With HSE06, we obtain for Al3BP2As2 (#25) a calculated band gap of 1.5 eV.
Calculations on SnGeSi8C2 (#8) with PET-OMAD-S (machine-learned potential) yield a volume of 18 Å³ per atom.